[r2SCAN molecular dynamics] GaN(0001) with a 75:25 NH2/NH3 termination of the top Ga atoms, recoil ejection of NH3 from the surface, kick along the outward normal to the group NH3 as a whole, which has 1 N-Ga bond to the surface and whose N lies 0.55 Å below the highest atom, 1.05 nm² cell at 0 K, one trajectory after a recoil of 2.521 eV (remark: may be off, as the trajectory didn't conserve energy well): perpendicular kinetic energy E⊥ of NH3 at 10.3 fs = 1.81 eV, perpendicular kinetic energy E⊥ of NH3 at 23.8 fs = 1.01 eV, perpendicular kinetic energy E⊥ of NH3 at 40.3 fs = 0.63 eV, perpendicular kinetic energy E⊥ of NH3 at 59.8 fs = 0.47 eV, perpendicular kinetic energy E⊥ of NH3 at 82.3 fs = 0.37 eV, perpendicular kinetic energy E⊥ of NH3 at 107.8 fs = 0.31 eV